According to r²SCAN, a Ga atom (neighbours O at 1.81, 1.83, 1.86 and 1.91 Å; nearest metal Ga at 3.02 Å; 2.25 Å from the defect) at an O vacancy (charge +1; the missing O was bonded to 3 Ga; nearest metals Ga at 1.9 Å, Ga at 2.3 Å, Ga at 2.5 Å, Ga at 2.7 Å and Ga at 2.9 Å) in non-crystalline Ga2O3 (remark: a learned potential made the glass; the structure isn't a minimum in HSE06; this form is never the stable one in HSE06) has a s-orbital spin population in the atom's PAW sphere of 0.003 electrons, a p-projected spin density integrated over the atomic PAW sphere of 0.002 electrons and an atomic d spin population ρ_d within the PAW radius of 0.001 electrons. According to r2SCAN with a full core hole, an O atom (of a hydroxyl; neighbours Ga at 1.88 Å (which has 4 O), Zn at 2.05 Å (5 O), Zn at 2.24 Å (5 O); H at 1.010 Å; 1.01 Å from the defect) at interstitial H (charge +1; as a hydroxyl; nearest metals Zn at 2.3 Å, Ga at 2.4 Å, Ga at 2.7 Å, Zn at 2.8 Å and Zn at 3.2 Å) in a-In–Ga–Zn–O with cation ratio In:Ga:Zn = 1:1:4 (smeared by 1 eV, energy axis anchored to the peak position measured for ZnO) (remark: not checked against measurements; a learned potential made the glass; includes a lasting rearrangement of the glass) has an O K-edge σ_abs at peak 1 of 2 of 1.21 Mb and a maximum cross-section σ_max of O K-edge absorption peak 2 of 2 of 1.48 Mb. At the r2SCAN+rVV10//rev-vdW-DF2 level, adsorbed CH3C(N)NC(CH)O on Cu(111) (remark: the same calculation in rev-vdW-DF2 missed its lab check) shows a formation energy referenced to gas-phase CH4, H2O, NH3 and H2 of 7.33 eV. According to LAK on r2SCAN geometries, an O atom (bonded to 2 In and 1 Zn; 2.89 Å from the defect) at an O vacancy (charge +2; the missing O was bonded to 1 In, 1 Ga and 2 Zn; nearest metals Zn at 1.9 Å, Ga at 2.1 Å, Zn at 2.5 Å, In at 3.0 Å and Ga at 3.1 Å) in non-crystalline InGaZnO4 (remark: such values missed their lab check; a learned potential made the glass) has a ¹⁷O quadrupolar coupling constant C_Q of 4.36 MHz. According to harmonic transition-state theory on rev-vdW-DF2, the reaction CCHC* → CHC* + C* on Rh(111) precovered with 4.0 CO per nm² (A = 1.01 nm²) (remark: this method missed its lab check on clean surfaces' barriers) has a 200 °C forward rate constant, log10(k/s⁻¹) of 1.2, a 300 °C forward rate constant, log10(k/s⁻¹) of 3.4, a 400 °C forward rate constant, log10(k/s⁻¹) of 5.0 and a lg(k_rev/s⁻¹) at 300 °C, site-normalised, unit coverages of 3.7. At the PBEsol on HSE06 geometries level, the fluorine-aluminum pair (FO–AlSi) in quartz (SiO2) (P3221) (defect charge -1, electron spin 1/2, point symmetry ~C1) (remark: this charge is never the stable one) shows a summed spin population Σρ(Al) of 0.04 electrons, a summed spin population Σρ(F) of 0.14 electrons, a summed spin population Σρ(O) of 0.28 electrons and a summed spin population Σρ(Si) of 0.53 electrons. According to GGA-PBEsol, polar orthorhombic ZrO2 whose cation sites are 3.12% La and 3.12% Gd, with 1.56% of the O sites vacant to compensate (zero stress, single Zr30LaGdO63 SQS, homogeneous polarization switching via Pbcm, O ions crossing the cation planes) (remark: not checked against measurements) has a polarization reversal barrier of 125.4 meV per formula unit, a ΔE between final and initial polarization states, E_final − E_initial, with dopants kept on their original sites of -3.3 meV per formula unit and a c-axis spontaneous polarization, half the polarization change on switching of 65.4 μC/cm2. According to B2GP-PLYP-D3(BJ)//ωB97X-D3(BJ), the dissociation of LaH2(OH) into LaH(OH) and H in the gas phase (remark: not checked against measurements) has a BDE(0 K) of 2.74 eV. At the LAK ΔSCF on r2SCAN geometries level, an O atom (neighbours Zn at 2.02 Å (which has 4 O), In at 2.15 Å (5 O), In at 2.17 Å (6 O), Zn at 2.23 Å (5 O); 3.23 Å from the defect) at an O vacancy holding one H (charge +1; as H on metal; the missing O was bonded to 2 In and 2 Zn; nearest metals Zn at 1.8 Å, In at 2.1 Å, In at 2.5 Å, Zn at 2.6 Å and In at 3.1 Å) in a-In–Ga–Zn–O with cation ratio In:Ga:Zn = 3:1:2 (remark: not checked against measurements; a learned potential made the glass; without the cell's charged background, about 0.2 eV higher per unit of positive charge) shows an O 1s core-level shift (CLS) from the mean O binding energy in the pristine film of -0.14 eV. At the r2SCAN+rVV10 level, the clean Al(110) surface after uptake of 26.7 H atoms/nm² (cell area 0.90 nm²) (remark: a rebuilt layer, which a real surface needn't reach) shows a Bader charge state (average net charge) of newly added H attached to 2 Al of -0.80 e and a d_H-Al (avg.), added H bound to 2 Al of 1.775 angstrom. At the r²SCAN level, substitutional Al on Ir sites at the IrAl(110)/TaN(0001) interface (WC-type TaN, Ta-terminated) (antisite areal density 1/1.14 nm⁻², 9:16 coincidence-site supercell, twisted by 5.9°, with -0.4% and -4.2% strain on TaN) (remark: not checked against measurements; an idealized interface, with no sites tried inside the TaN; the host has moments that may be an artifact; the conductor would break within itself first) shows an E_seg,FS (antisite, bulk IrAl substitutional site to IrAl fracture surface, negative if bound) of -1.76 eV. According to r2SCAN on HSE06 geometries, C on N's site next to a vacancy of N in Si2N2O (Cmc21) (charge -1, spin 1/2, about C1 symmetry, nucleus: N with 3 Si at 1.69 to 1.74 Å, 1.72 Å from the atom with the most spin) (remark: in a test radical the isotropic part was over 25% off the all-electron value) has an isotropic part of the nitrogen-14 hyperfine tensor of 17.1 MHz and a ¹⁴N dipolar HFCC A_dip (A∥ = A_iso + 2A_dip) of 1.68 MHz. According to PBE0-D3(BJ)//ωB97X-D3(BJ), the gas-phase dissociative ionization e⁻ + NbO(OMe)2 → Nb(OMe)2 + O⁺ + 2 e⁻ (remark: not checked against measurements) has a thermodynamic threshold energy at 0 K of 20.80 eV. At the r2SCAN+rVV10 level, W adatom on free-standing graphene with a hexavacancy (one six-membered ring missing) whose 6 rim atoms are replaced by N (in its adsorbed configuration) shows a q_Bader(W) of 1.39 e and a nearest-neighbour W–N distance of 2.08 angstrom. At the HSE level, wurtzite Al0.75Sc0.25N with Ca on 4.17% of the cation sites and Zr on 4.17% of the cation sites (stress-free, one quasi-random Al32Sc12Zr2Ca2N48 cell) (remark: this method missed its lab check) shows a calculated bandgap (counting any defect levels) of 4.16 eV. According to PBEsol ΔSCF on r2SCAN+rVV10 geometries, an F atom (bonded to Ti; one of 2 alike) of intact adsorbed TiF4 on hydroxylated α-Al2O3(0001), with 15.3 bridging OH per nm² (coverage 0.73 per nm²) (remark: not checked against measurements) has a F 1s BE shift (reference: F attached to Ti in TiF4 vapor) of -3.37 eV. According to r2SCAN+rVV10, Y-doped monoclinic Hf0.5Zr0.5O2 (P21/c) with Y on 6.25% of cation sites and charge-compensating vacancies on 1.56% of O sites (Hf15Zr15Y2O63 SQS supercell, one configuration, matched to the polar phase's (001) plane at -3% biaxial strain, own lowest-energy orientation) has a volume/cation of 33.68 Å³ and an average in-plane stress (positive = tensile, negative = compressive) of -14.5 GPa. According to r²SCAN, an In atom (bonded to 5 O and 1 H; to 5 O without the defect; 2.43 Å from the defect) at interstitial H (charge -1; as H on metal; nearest metals In at 1.9 Å, In at 2.0 Å, In at 2.4 Å, Ga at 2.7 Å and Ga at 3.2 Å) in amorphous In-Ga-O with In:Ga = 2:1 (remark: not checked against measurements; a learned potential made the glass; usually not the lowest form at this charge; without the cell's charged background, about 0.2 eV higher per unit of positive charge; with the core hole its sign may differ) has an initial-state indium 1s core-electron binding energy minus its mean value in the film without defects of -0.19 eV and an initial-state indium 1s core-electron binding energy minus that of the same atom without the defect of 0.09 eV. At the HISS level, molybdenum on the zirconium site (MoZr) in monoclinic ZrO2 (P21/c) (overall spin moment 0 μB when the defect charge is +2, 1 μB when it is +1) (remark: such values missed their lab check) shows a vertical emission energy for radiative capture of an electron by the defect in charge state +2 of 2.75 eV and an optical ionization energy (vertical) for electron detrapping from charge +1 of 4.83 eV. At the ωB97M-V/SMD//B3LYP-D4 level, the first intermediate in the aqueous cleavage of the Ga-O bond of Ga(OH)2(H2O)-OIn(OH)2(H2O) (a cluster model of an oxide of In, Ga, Zn or Sn, such as IGZO or ITO) by HF2⁻ (3 further explicit waters, etchant at 1 mol/L, a path on which the metal first binds the new group; at this point: with the bond whole and a new group other than water on the metal) shows a Wiberg bond index (WBI) for the Ga-O bond to the departing group of 0.55, an IAO charge on the central Ga atom of 1.43 e, an IAO partial charge of the leaving oxygen atom of -0.86 e and a Ga–F Wiberg index for the newly created bond of 0.58. At the r²SCAN level, an O atom (bonded to 1 In and 3 Zn; 3.16 Å from the defect) at an O vacancy (charge +2; the missing O was bonded to 3 In and 1 Zn; nearest metals Zn at 2.1 Å, In at 2.2 Å, In at 2.5 Å, In at 2.7 Å and Zn at 3.4 Å) in amorphous In-Zn-O with In:Zn = 1:1 (remark: such values missed their lab check; a learned potential made the glass; the sign means little, as η is near 1) shows a ¹⁷O quadrupolar coupling constant C_Q of 4.03 MHz and an EFG asymmetry parameter η of 0.98. According to B2GP-PLYP-D3(BJ)//ωB97X-D3(BJ), gaseous SnMe3(NHtBu) (name: (tert-butylamido)trimethyltin) (remark: not checked against measurements; the ion is at best metastable) has an adiabatic electron affinity of -0.57 eV and an anion vertical detachment energy of 0.83 eV. According to r²SCAN, Ta at the coincidence interface of Cu(111) with Si-terminated 3C-SiC(111) (most stable site, one solute atom per 0.72 nm², matched at 13:9 surface cells, rotated by 13.9°, SiC strained by -1.4% and -1.4%) (remark: an idealized interface, with no sites tried inside the SiC) has a nearest C neighbour distance from the Ta solute of 2.53 angstrom, a nearest Cu neighbour distance from the Ta solute of 2.56 angstrom, a nearest Si neighbour distance from the Ta solute of 2.66 angstrom, a Bader charge of the Ta solute of 1.18 e, a Hirshfeld spin moment of the Ta solute of 0.00 μB and a Ta solute Voronoi volume of 12.9 Å³. At the transition-state theory on r2SCAN-D4//PBE0-D3(BJ) level, the gas-phase reaction W(OEt)6 → WH(OEt)5 + MeCHO (remark: not checked against measurements) shows a log10(k∞/s⁻¹) at 200 °C of -10.9, a log10(k∞/s⁻¹) at 300 °C of -6.8 and a log10(k∞/s⁻¹) at 400 °C of -3.8.